Crystal; Symmetry; Method; Energy of mixing from HfSSe and ZrSSe in the Cm structure [meV/atom]
Hf2ZrS3Se3; Cm, #8; HSE06+D3; -0.072